Calculated properties

r2SCAN meta-GGA predicts that InAl4Sb4As (R3m) has a density of 4.465 g/cm³, a mean distance to the nearest neighbour of 2.628 Å, a lattice constant a of 4.352 Å, a lattice constant c of 53.38 Å and a mean distance from the Sb site to its 4 nearest neighbours of 2.693 Å.